At the HSE06 level, tetragonal CdHfN₂ (I-42d) shows a computed Eg of 2.5 eV.